Relaxed structures from a DFT study of S on N's site at the threading edge (a-type) dislocation in AlN (P63mc)

They can include metastable forms and reference structures, such as a clean host or a free molecule. Learned potentials proposed many of the starting structures, and made any amorphous part.

The defect in the dipole's cell (Al340N339S, charge -2, net moment 1 μB), relaxed in r2SCAN:
680
Lattice="26.4386 0 -0.0002 1.6211 26.9622 -0.0001 0 0 9.9566" pbc="T T T"
N 20.744 18.893 1.73
N 6.083 8.858 1.847
N 8.929 9.098 1.827
N 20.671 13.586 1.848
N 22.154 16.234 1.816
N 19.223 16.337 1.83
N 23.487 19.08 1.816
N 17.927 19.253 1.832
N 18.982 0.131 1.908
N 22.258 0.154 1.902
N 15.674 0.274 1.903
N 25.565 0.3 1.9
N 2.439 0.478 1.899
N 12.358 0.468 1.901
N 5.751 0.653 1.903
N 9.041 0.7 1.908
N 17.403 2.84 1.903
N 20.62 2.793 1.9
N 23.846 2.842 1.899
N 0.677 2.976 1.899
N 14.14 2.985 1.905
N 3.987 3.156 1.902
N 10.815 3.204 1.898
N 7.359 3.378 1.912
N 19.068 5.488 1.894
N 22.212 5.478 1.893
N 25.378 5.549 1.895
N 15.927 5.58 1.897
N 2.14 5.7 1.899
N 12.769 5.75 1.89
N 5.375 5.936 1.906
N 8.551 6.43 1.894
N 17.617 8.241 1.885
N 20.654 8.177 1.882
N 23.7 8.203 1.883
N 26.729 8.322 1.883
N 14.609 8.383 1.888
N 3.255 8.532 1.879
N 11.655 8.567 1.883
N 19.175 10.918 1.87
N 22.157 10.889 1.868
N 25.13 10.979 1.873
N 16.218 11.057 1.877
N 1.624 11.181 1.877
N 13.295 11.254 1.881
N 4.513 11.45 1.871
N 10.451 11.58 1.866
N 7.434 11.658 1.858
N 23.626 13.625 1.855
N 17.734 13.718 1.861
N 26.54 13.834 1.87
N 14.826 13.939 1.874
N 3.005 14.085 1.875
N 11.934 14.187 1.875
N 5.946 14.274 1.872
N 8.952 14.301 1.873
N 25.035 16.47 1.853
N 16.342 16.611 1.86
N 1.496 16.734 1.872
N 13.43 16.836 1.874
N 4.448 16.916 1.877
N 7.449 16.991 1.879
N 10.458 16.964 1.878
N 26.347 19.371 1.863
N 2.884 19.55 1.878
N 15.006 19.484 1.87
N 12.007 19.623 1.881
N 5.917 19.656 1.883
N 8.968 19.681 1.884
N 24.329 21.906 1.879
N 16.901 22.039 1.885
N 27.536 22.114 1.889
N 13.71 22.235 1.888
N 4.266 22.261 1.89
N 7.422 22.343 1.891
N 10.564 22.333 1.891
N 22.264 24.42 1.917
N 18.86 24.523 1.913
N 25.647 24.592 1.898
N 15.515 24.741 1.898
N 2.518 24.781 1.895
N 5.782 24.935 1.897
N 12.236 24.938 1.898
N 9.015 25.006 1.899
S 20.557 21.624 1.983
Al 20.666 15.368 2.44
Al 22.101 18.005 2.399
Al 19.311 18.134 2.404
Al 19.004 1.937 2.483
Al 22.24 1.952 2.48
Al 15.745 2.065 2.483
Al 25.508 2.086 2.481
Al 12.456 2.238 2.49
Al 2.368 2.262 2.481
Al 5.708 2.456 2.479
Al 9.054 2.522 2.483
Al 17.477 4.639 2.484
Al 20.636 4.591 2.482
Al 23.809 4.636 2.481
Al 0.575 4.763 2.482
Al 14.318 4.772 2.491
Al 3.821 4.942 2.481
Al 7.16 5.2 2.476
Al 19.117 7.287 2.482
Al 22.185 7.275 2.481
Al 25.252 7.344 2.483
Al 16.068 7.379 2.487
Al 1.853 7.486 2.486
Al 13.055 7.537 2.497
Al 4.815 7.696 2.485
Al 10.061 7.812 2.5
Al 7.587 8.039 2.462
Al 17.661 10.038 2.478
Al 20.659 9.971 2.474
Al 23.667 9.998 2.476
Al 26.653 10.118 2.48
Al 14.697 10.185 2.483
Al 3.155 10.328 2.479
Al 11.759 10.392 2.478
Al 6.038 10.614 2.478
Al 8.921 10.783 2.476
Al 19.175 12.709 2.465
Al 22.155 12.677 2.463
Al 25.129 12.769 2.471
Al 16.228 12.855 2.473
Al 1.619 12.979 2.476
Al 13.31 13.063 2.476
Al 4.525 13.229 2.479
Al 10.42 13.335 2.483
Al 7.452 13.402 2.483
Al 23.634 15.404 2.455
Al 17.732 15.511 2.458
Al 26.545 15.63 2.469
Al 14.832 15.745 2.469
Al 3.015 15.875 2.477
Al 5.963 16.043 2.482
Al 11.918 15.966 2.48
Al 8.949 16.071 2.483
Al 24.977 18.257 2.454
Al 16.419 18.407 2.455
Al 1.436 18.527 2.473
Al 13.479 18.625 2.474
Al 4.421 18.698 2.479
Al 10.477 18.746 2.48
Al 7.447 18.771 2.481
Al 22.946 20.731 2.492
Al 18.332 20.939 2.495
Al 26.005 21.131 2.463
Al 2.717 21.326 2.473
Al 15.243 21.259 2.459
Al 5.861 21.439 2.477
Al 12.114 21.406 2.474
Al 8.99 21.465 2.477
Al 24.021 23.663 2.471
Al 17.124 23.811 2.471
Al 27.35 23.881 2.473
Al 4.181 24.042 2.475
Al 13.833 24.016 2.473
Al 7.411 24.131 2.477
Al 10.611 24.121 2.476
Al 22.255 26.234 2.477
Al 18.912 26.329 2.472
Al 25.565 26.372 2.478
Al 15.6 26.522 2.48
Al 2.441 26.559 2.478
Al 5.747 26.725 2.477
Al 12.278 26.733 2.478
Al 9.023 26.806 2.477
Al 11.29 4.849 2.584
Al 20.535 23.736 2.561
N 7.54 8.007 4.322
N 8.915 10.76 4.33
N 22.159 12.652 4.348
N 20.659 15.334 4.32
N 23.649 15.377 4.334
N 17.715 15.489 4.342
N 22.134 17.971 4.266
N 19.258 18.114 4.283
N 25.014 18.217 4.329
N 16.399 18.396 4.344
N 23.036 20.747 4.319
N 19.002 1.958 4.393
N 22.239 1.969 4.391
N 15.74 2.097 4.391
N 25.509 2.113 4.388
N 2.369 2.291 4.389
N 12.44 2.284 4.395
N 5.71 2.485 4.397
N 9.058 2.555 4.403
N 17.476 4.649 4.386
N 20.637 4.6 4.384
N 23.808 4.646 4.383
N 0.57 4.777 4.383
N 14.307 4.792 4.387
N 3.81 4.955 4.386
N 11.159 4.965 4.364
N 7.146 5.206 4.395
N 19.117 7.28 4.375
N 22.184 7.27 4.373
N 25.248 7.338 4.373
N 16.071 7.369 4.377
N 1.837 7.473 4.37
N 13.069 7.52 4.374
N 4.781 7.67 4.363
N 10.092 7.723 4.372
N 17.654 10.019 4.366
N 20.657 9.955 4.363
N 23.671 9.981 4.364
N 26.662 10.099 4.367
N 14.69 10.163 4.37
N 3.164 10.303 4.367
N 11.751 10.358 4.374
N 6.038 10.596 4.35
N 19.164 12.684 4.35
N 25.145 12.745 4.357
N 16.212 12.831 4.361
N 1.641 12.951 4.364
N 13.29 13.035 4.369
N 4.541 13.209 4.362
N 10.405 13.312 4.359
N 7.457 13.384 4.354
N 26.573 15.597 4.355
N 14.812 15.718 4.361
N 3.035 15.853 4.365
N 11.902 15.945 4.365
N 5.973 16.029 4.365
N 8.945 16.058 4.365
N 1.456 18.509 4.364
N 13.464 18.611 4.366
N 4.432 18.689 4.37
N 10.471 18.738 4.371
N 7.449 18.765 4.372
N 18.317 21.04 4.38
N 26.045 21.143 4.37
N 2.731 21.334 4.378
N 15.218 21.269 4.364
N 5.865 21.445 4.38
N 12.104 21.41 4.378
N 8.988 21.47 4.379
N 24.02 23.702 4.39
N 17.1 23.858 4.383
N 27.354 23.913 4.386
N 13.823 24.041 4.386
N 4.186 24.065 4.386
N 7.413 24.149 4.386
N 10.607 24.138 4.385
N 22.235 26.237 4.4
N 18.909 26.363 4.386
N 25.566 26.407 4.391
N 2.445 26.593 4.388
N 15.59 26.566 4.391
N 5.752 26.754 4.39
N 9.024 26.831 4.392
N 12.272 26.764 4.393
N 20.474 23.629 4.477
Al 8.518 6.502 4.934
Al 8.913 9.051 4.946
Al 20.669 13.595 4.95
Al 22.134 16.27 4.932
Al 19.245 16.377 4.934
Al 25.032 16.459 4.948
Al 20.76 19.008 4.933
Al 23.455 19.063 4.903
Al 17.971 19.24 4.944
Al 24.319 21.877 4.926
Al 18.976 0.14 4.968
Al 22.246 0.156 4.968
Al 15.677 0.298 4.97
Al 25.558 0.321 4.968
Al 2.435 0.503 4.968
Al 12.36 0.498 4.968
Al 5.75 0.674 4.966
Al 9.041 0.716 4.966
Al 20.62 2.802 4.968
Al 17.406 2.853 4.968
Al 23.842 2.854 4.967
Al 0.671 2.996 4.966
Al 14.144 3.005 4.963
Al 3.98 3.179 4.965
Al 10.819 3.26 4.957
Al 7.354 3.399 4.962
Al 19.071 5.494 4.967
Al 22.21 5.485 4.966
Al 15.932 5.585 4.966
Al 25.37 5.558 4.964
Al 2.125 5.708 4.961
Al 12.748 5.751 4.951
Al 5.35 5.946 4.95
Al 17.619 8.239 4.968
Al 20.654 8.178 4.966
Al 23.698 8.204 4.966
Al 26.722 8.318 4.968
Al 14.613 8.377 4.972
Al 3.245 8.517 4.969
Al 11.646 8.541 4.967
Al 6.076 8.838 4.958
Al 19.173 10.918 4.962
Al 22.157 10.89 4.962
Al 25.133 10.975 4.965
Al 16.215 11.051 4.966
Al 1.631 11.166 4.967
Al 13.287 11.237 4.968
Al 4.522 11.434 4.966
Al 7.439 11.636 4.965
Al 10.432 11.552 4.968
Al 23.625 13.63 4.956
Al 17.735 13.724 4.956
Al 26.548 13.821 4.961
Al 14.821 13.925 4.962
Al 3.016 14.069 4.966
Al 11.921 14.166 4.969
Al 5.955 14.259 4.968
Al 8.949 14.288 4.968
Al 16.352 16.604 4.952
Al 1.497 16.718 4.962
Al 13.43 16.819 4.966
Al 4.452 16.903 4.969
Al 7.451 16.982 4.97
Al 10.457 16.952 4.97
Al 26.322 19.353 4.958
Al 2.874 19.541 4.969
Al 15.024 19.471 4.963
Al 12.015 19.613 4.97
Al 5.914 19.652 4.971
Al 8.97 19.676 4.971
Al 16.858 22.061 4.96
Al 27.527 22.117 4.961
Al 13.713 22.235 4.965
Al 4.261 22.268 4.969
Al 7.421 22.348 4.97
Al 10.567 22.336 4.969
Al 22.247 24.383 4.985
Al 18.826 24.555 4.991
Al 25.63 24.604 4.967
Al 2.508 24.801 4.968
Al 15.513 24.769 4.97
Al 5.78 24.952 4.968
Al 9.016 25.018 4.968
Al 12.238 24.951 4.968
Al 20.056 21.737 5.071
N 20.764 18.978 6.73
N 6.084 8.858 6.826
N 8.929 9.098 6.805
N 19.176 10.922 6.848
N 22.156 10.892 6.847
N 4.513 11.45 6.849
N 10.451 11.58 6.844
N 7.434 11.658 6.836
N 20.671 13.595 6.827
N 23.624 13.629 6.834
N 17.738 13.73 6.839
N 26.542 13.83 6.847
N 22.15 16.25 6.795
N 19.235 16.372 6.804
N 25.043 16.458 6.829
N 16.345 16.62 6.84
N 23.521 19.03 6.765
N 17.922 19.272 6.805
N 26.355 19.367 6.846
N 15.001 19.488 6.849
N 24.366 21.902 6.828
N 16.813 22.07 6.841
N 18.975 0.128 6.886
N 22.245 0.137 6.885
N 15.665 0.294 6.885
N 25.562 0.298 6.878
N 2.439 0.478 6.877
N 12.353 0.475 6.879
N 5.75 0.653 6.881
N 9.039 0.701 6.886
N 17.403 2.842 6.882
N 20.619 2.791 6.878
N 23.842 2.836 6.878
N 0.676 2.975 6.878
N 14.136 2.992 6.884
N 3.986 3.156 6.88
N 10.812 3.208 6.876
N 7.358 3.378 6.891
N 19.069 5.489 6.873
N 22.211 5.478 6.872
N 25.376 5.547 6.873
N 15.927 5.582 6.876
N 2.139 5.699 6.877
N 12.767 5.753 6.868
N 5.375 5.936 6.884
N 8.552 6.429 6.872
N 17.618 8.242 6.863
N 20.654 8.178 6.861
N 23.7 8.204 6.861
N 26.728 8.322 6.862
N 14.61 8.385 6.867
N 3.255 8.532 6.857
N 11.655 8.569 6.861
N 25.13 10.98 6.851
N 16.22 11.061 6.855
N 1.624 11.18 6.855
N 13.296 11.256 6.859
N 14.828 13.942 6.852
N 3.005 14.084 6.853
N 11.935 14.187 6.853
N 5.946 14.273 6.851
N 8.952 14.301 6.851
N 1.498 16.731 6.851
N 13.431 16.836 6.853
N 4.449 16.915 6.855
N 7.45 16.991 6.857
N 10.458 16.964 6.857
N 2.889 19.55 6.856
N 12.005 19.623 6.859
N 5.918 19.656 6.861
N 8.968 19.68 6.862
N 19.927 21.905 6.938
N 27.548 22.116 6.859
N 13.692 22.237 6.865
N 4.27 22.262 6.866
N 7.421 22.343 6.869
N 10.559 22.334 6.868
N 22.247 24.362 6.894
N 18.782 24.589 6.884
N 25.645 24.585 6.879
N 2.518 24.782 6.873
N 15.495 24.758 6.877
N 5.782 24.936 6.875
N 12.23 24.941 6.876
N 9.014 25.007 6.877
Al 7.587 8.039 7.44
Al 19.176 12.715 7.443
Al 22.154 12.681 7.442
Al 25.128 12.77 7.45
Al 20.665 15.38 7.421
Al 23.63 15.409 7.435
Al 17.744 15.53 7.437
Al 26.55 15.621 7.448
Al 14.836 15.748 7.449
Al 22.105 18.022 7.391
Al 19.316 18.183 7.4
Al 25.001 18.232 7.443
Al 16.424 18.421 7.442
Al 18.315 21.029 7.381
Al 26.041 21.133 7.446
Al 15.222 21.266 7.449
Al 20.415 23.611 7.407
Al 19.005 1.933 7.46
Al 22.234 1.942 7.459
Al 15.742 2.075 7.465
Al 25.506 2.083 7.459
Al 12.453 2.243 7.469
Al 2.368 2.262 7.459
Al 5.707 2.456 7.458
Al 9.053 2.523 7.461
Al 17.477 4.64 7.463
Al 20.636 4.59 7.46
Al 23.807 4.633 7.46
Al 0.574 4.762 7.461
Al 14.316 4.777 7.47
Al 3.82 4.942 7.459
Al 7.16 5.2 7.454
Al 19.118 7.287 7.46
Al 22.184 7.275 7.459
Al 25.251 7.343 7.461
Al 16.069 7.381 7.465
Al 1.853 7.486 7.464
Al 13.055 7.54 7.475
Al 4.815 7.696 7.463
Al 10.062 7.813 7.478
Al 17.662 10.04 7.456
Al 20.659 9.973 7.453
Al 23.666 9.998 7.454
Al 26.653 10.118 7.458
Al 14.699 10.187 7.461
Al 3.155 10.326 7.458
Al 11.76 10.393 7.457
Al 6.038 10.614 7.456
Al 8.922 10.783 7.455
Al 16.232 12.862 7.451
Al 1.62 12.976 7.455
Al 13.311 13.065 7.454
Al 4.525 13.228 7.458
Al 10.421 13.335 7.462
Al 7.452 13.402 7.461
Al 3.017 15.873 7.456
Al 5.964 16.043 7.461
Al 11.919 15.966 7.459
Al 8.949 16.071 7.461
Al 1.446 18.525 7.452
Al 13.478 18.625 7.453
Al 4.424 18.697 7.458
Al 10.476 18.745 7.458
Al 7.448 18.771 7.459
Al 23.139 20.658 7.483
Al 2.725 21.327 7.45
Al 5.862 21.439 7.455
Al 12.106 21.406 7.453
Al 8.988 21.465 7.456
Al 24.019 23.646 7.453
Al 17.097 23.821 7.452
Al 27.352 23.881 7.45
Al 4.182 24.042 7.453
Al 13.825 24.018 7.451
Al 7.41 24.132 7.455
Al 10.608 24.122 7.455
Al 22.23 26.193 7.459
Al 18.901 26.344 7.472
Al 25.56 26.366 7.456
Al 15.594 26.533 7.46
Al 2.44 26.559 7.456
Al 5.747 26.725 7.455
Al 12.276 26.735 7.456
Al 9.022 26.807 7.455
Al 11.287 4.853 7.563
N 22.134 17.984 9.245
N 11.16 4.964 9.344
N 1.837 7.473 9.349
N 4.781 7.67 9.342
N 10.092 7.723 9.35
N 7.54 8.007 9.301
N 17.654 10.018 9.344
N 20.657 9.954 9.341
N 23.671 9.981 9.342
N 26.661 10.099 9.345
N 14.689 10.162 9.348
N 3.164 10.303 9.346
N 6.038 10.596 9.328
N 8.915 10.76 9.308
N 19.164 12.682 9.328
N 22.159 12.652 9.326
N 25.144 12.745 9.335
N 16.211 12.828 9.338
N 1.641 12.95 9.343
N 13.291 13.035 9.348
N 4.541 13.208 9.341
N 10.405 13.312 9.337
N 7.457 13.384 9.333
N 20.66 15.334 9.299
N 23.646 15.38 9.312
N 17.713 15.481 9.319
N 26.573 15.595 9.334
N 14.813 15.718 9.34
N 3.036 15.853 9.343
N 11.902 15.945 9.344
N 5.973 16.029 9.343
N 8.945 16.058 9.343
N 19.239 18.089 9.259
N 25.017 18.213 9.318
N 16.395 18.397 9.328
N 1.46 18.508 9.342
N 13.462 18.611 9.345
N 4.433 18.689 9.349
N 10.47 18.738 9.35
N 23.157 20.741 9.262
N 18.253 21.033 9.275
Al 20.186 21.521 9.311
N 20.49 23.568 9.318
N 19.002 1.953 9.371
N 22.237 1.965 9.368
N 15.743 2.09 9.373
N 25.509 2.113 9.366
N 2.369 2.292 9.367
N 12.441 2.282 9.374
N 5.71 2.485 9.375
N 9.058 2.555 9.382
N 17.477 4.647 9.364
N 20.636 4.598 9.362
N 23.807 4.645 9.361
N 0.57 4.777 9.362
N 14.308 4.789 9.366
N 3.81 4.955 9.364
N 7.146 5.206 9.374
N 19.117 7.279 9.353
N 22.184 7.269 9.351
N 25.247 7.337 9.351
N 16.071 7.368 9.355
N 13.069 7.519 9.353
N 11.751 10.358 9.352
N 7.449 18.765 9.35
N 26.079 21.151 9.353
N 2.741 21.335 9.357
N 15.207 21.273 9.36
N 5.868 21.446 9.358
N 12.1 21.411 9.358
N 8.988 21.47 9.358
N 24.027 23.697 9.37
N 17.104 23.852 9.373
N 27.36 23.915 9.364
N 13.822 24.043 9.366
N 4.188 24.066 9.364
N 7.413 24.15 9.364
N 10.607 24.138 9.364
N 22.231 26.221 9.377
N 18.918 26.338 9.387
N 25.567 26.408 9.367
N 2.446 26.595 9.366
N 15.591 26.563 9.371
N 5.752 26.755 9.369
N 9.024 26.831 9.37
N 12.272 26.764 9.372
Al 18.98 0.133 9.945
Al 22.243 0.149 9.94
Al 15.684 0.282 9.947
Al 25.559 0.322 9.945
Al 2.436 0.504 9.946
Al 12.362 0.496 9.946
Al 5.751 0.674 9.945
Al 9.041 0.716 9.944
Al 17.407 2.85 9.946
Al 20.62 2.8 9.946
Al 23.841 2.852 9.943
Al 0.671 2.996 9.944
Al 14.146 3.001 9.942
Al 3.98 3.179 9.943
Al 10.82 3.259 9.935
Al 7.354 3.399 9.94
Al 19.071 5.493 9.945
Al 22.21 5.484 9.944
Al 15.932 5.583 9.944
Al 25.37 5.557 9.942
Al 2.125 5.708 9.939
Al 12.749 5.749 9.929
Al 5.35 5.947 9.929
Al 8.518 6.502 9.912
Al 17.619 8.238 9.946
Al 20.654 8.177 9.944
Al 23.697 8.204 9.944
Al 26.722 8.318 9.946
Al 14.613 8.376 9.95
Al 3.245 8.517 9.947
Al 11.646 8.54 9.946
Al 6.076 8.838 9.937
Al 8.913 9.051 9.924
Al 19.173 10.917 9.94
Al 22.157 10.889 9.94
Al 16.215 11.049 9.944
Al 25.133 10.975 9.943
Al 1.631 11.166 9.945
Al 13.287 11.236 9.946
Al 4.522 11.434 9.945
Al 7.439 11.636 9.943
Al 10.432 11.552 9.946
Al 20.669 13.595 9.928
Al 23.623 13.632 9.934
Al 17.734 13.72 9.933
Al 26.547 13.82 9.94
Al 14.822 13.925 9.94
Al 3.016 14.069 9.944
Al 11.921 14.166 9.947
Al 5.955 14.259 9.947
Al 8.95 14.288 9.946
Al 22.128 16.285 9.908
Al 19.243 16.374 9.912
Al 25.03 16.456 9.93
Al 16.357 16.605 9.926
Al 1.496 16.718 9.941
Al 13.431 16.819 9.943
Al 4.452 16.903 9.948
Al 7.451 16.982 9.949
Al 10.457 16.952 9.948
Al 20.737 19.091 9.865
Al 23.452 19.063 9.906
Al 17.983 19.26 9.893
Al 26.326 19.356 9.935
Al 2.877 19.542 9.948
Al 15.023 19.471 9.939
Al 12.014 19.614 9.948
Al 8.97 19.676 9.95
Al 24.358 21.888 9.933
Al 16.878 22.048 9.93
Al 27.545 22.123 9.949
Al 13.709 22.238 9.945
Al 4.266 22.27 9.949
Al 7.422 22.349 9.949
Al 10.565 22.337 9.948
Al 22.217 24.348 9.925
Al 18.88 24.483 9.935
Al 25.633 24.607 9.943
Al 2.511 24.804 9.947
Al 15.52 24.763 9.945
Al 5.781 24.953 9.947
Al 9.017 25.019 9.946
Al 12.238 24.951 9.946
Al 5.915 19.652 9.95
